## SrAs [P-62m]
r2SCAN+rVV10 results
lowest zone-centre optical mode frequency: 91 cm⁻¹
wavenumber of the highest vibrational mode at the Brillouin zone center with TO–LO splitting: 238 cm⁻¹

## RbBF₄ [F-43m]
r2SCAN+rVV10 results
lowest zone-centre optical mode frequency: -32 cm⁻¹
wavenumber of the highest vibrational mode at the Brillouin zone center with TO–LO splitting: 1147 cm⁻¹

## KF₃ [I4/mcm]
r2SCAN+rVV10 results
lowest zone-centre optical mode frequency: 64 cm⁻¹
wavenumber of the highest vibrational mode at the Brillouin zone center with TO–LO splitting: 613 cm⁻¹

## Na₂Al₂O(BO₃)₂ [P-31c]
r2SCAN+rVV10 results
lowest zone-centre optical mode frequency: -72 cm⁻¹
wavenumber of the highest vibrational mode at the Brillouin zone center with TO–LO splitting: 1417 cm⁻¹

## HgPdS₂ [P2₁/c]
r2SCAN+rVV10 results
lowest zone-centre optical mode frequency: 46 cm⁻¹
wavenumber of the highest vibrational mode at the Brillouin zone center with TO–LO splitting: 367 cm⁻¹

## Mg(ClO₂)₂ [P2₁/c]
r2SCAN+rVV10 results
lowest zone-centre optical mode frequency: 111 cm⁻¹
wavenumber of the highest vibrational mode at the Brillouin zone center with TO–LO splitting: 931 cm⁻¹

## RbBe₂(BO₃)F₂ [R32]
r2SCAN+rVV10 results
lowest zone-centre optical mode frequency: 78 cm⁻¹
wavenumber of the highest vibrational mode at the Brillouin zone center with TO–LO splitting: 1400 cm⁻¹

## rhombohedral As₂Te₃
r2SCAN+rVV10 results
lowest zone-centre optical mode frequency: 15 cm⁻¹
wavenumber of the highest vibrational mode at the Brillouin zone center with TO–LO splitting: 206 cm⁻¹
mean polar phonon frequency: 15 cm⁻¹

## CaZn₂P₂ [P-3m1]
r2SCAN+rVV10 results
lowest zone-centre optical mode frequency: 93 cm⁻¹
wavenumber of the highest vibrational mode at the Brillouin zone center with TO–LO splitting: 347 cm⁻¹

## BaSrNBr [R-3m]
r2SCAN+rVV10 results
lowest zone-centre optical mode frequency: 38 cm⁻¹
wavenumber of the highest vibrational mode at the Brillouin zone center with TO–LO splitting: 431 cm⁻¹
mean polar phonon frequency: 113 cm⁻¹

## ZnGeClF₃ [Pmn2₁]
r2SCAN+D4 results
lowest zone-centre optical mode frequency: 11 cm⁻¹
wavenumber of the highest vibrational mode at the Brillouin zone center with TO–LO splitting: 562 cm⁻¹
minimum eigenvalue of the static dielectric tensor: 4.27

## NaMgPO₄ [I-4]
r2SCAN+rVV10 results
lowest zone-centre optical mode frequency: 132 cm⁻¹
wavenumber of the highest vibrational mode at the Brillouin zone center with TO–LO splitting: 1135 cm⁻¹

## ZrGeTe₄ [Cmc2₁]
r2SCAN+rVV10 results
lowest zone-centre optical mode frequency: 42 cm⁻¹
wavenumber of the highest vibrational mode at the Brillouin zone center with TO–LO splitting: 240 cm⁻¹

## Rb₂PbF₄ [I4/mmm]
r2SCAN+rVV10 results
lowest zone-centre optical mode frequency: -83 cm⁻¹
wavenumber of the highest vibrational mode at the Brillouin zone center with TO–LO splitting: 368 cm⁻¹

## LaTeCl [Pnma]
r2SCAN+rVV10 results
lowest zone-centre optical mode frequency: 62 cm⁻¹
wavenumber of the highest vibrational mode at the Brillouin zone center with TO–LO splitting: 223 cm⁻¹

## ZrSn₆F₁₆ [C2/c]
r2SCAN+rVV10 results
lowest zone-centre optical mode frequency: 7 cm⁻¹
wavenumber of the highest vibrational mode at the Brillouin zone center with TO–LO splitting: 585 cm⁻¹
minimum eigenvalue of the static dielectric tensor: 14.99

## Cs₂KSc₃Hf₂S₁₀ [C2/m]
r2SCAN+rVV10 results
lowest zone-centre optical mode frequency: 19 cm⁻¹
wavenumber of the highest vibrational mode at the Brillouin zone center with TO–LO splitting: 369 cm⁻¹

## ordered Na₀.₅Li₀.₅F [P-4m2]
r2SCAN+rVV10 results
lowest zone-centre optical mode frequency: 154 cm⁻¹
wavenumber of the highest vibrational mode at the Brillouin zone center with TO–LO splitting: 585 cm⁻¹

## ScInS₂ [R-3m]
r2SCAN+rVV10 results
lowest zone-centre optical mode frequency: 45 cm⁻¹
wavenumber of the highest vibrational mode at the Brillouin zone center with TO–LO splitting: 368 cm⁻¹

## KGe₅P₇ [Pmc2₁]
r2SCAN+rVV10 results
lowest zone-centre optical mode frequency: 47 cm⁻¹
wavenumber of the highest vibrational mode at the Brillouin zone center with TO–LO splitting: 434 cm⁻¹

## Ba₂Mg₂SeS₃ [Cm]
r2SCAN+rVV10 results
lowest zone-centre optical mode frequency: 39 cm⁻¹
wavenumber of the highest vibrational mode at the Brillouin zone center with TO–LO splitting: 438 cm⁻¹
mean polar phonon frequency: 54 cm⁻¹

## Rb₂MoSe₄ [Pnma]
r2SCAN+rVV10 results
lowest zone-centre optical mode frequency: 21 cm⁻¹
wavenumber of the highest vibrational mode at the Brillouin zone center with TO–LO splitting: 368 cm⁻¹

## NaIrS2 [P-3m1]
r2SCAN+rVV10 results
lowest zone-centre optical mode frequency: 131 cm⁻¹
wavenumber of the highest vibrational mode at the Brillouin zone center with TO–LO splitting: 349 cm⁻¹

## KLiPdAs2 [Cmcm]
r2SCAN+rVV10 results
lowest zone-centre optical mode frequency: 62 cm⁻¹
wavenumber of the highest vibrational mode at the Brillouin zone center with TO–LO splitting: 317 cm⁻¹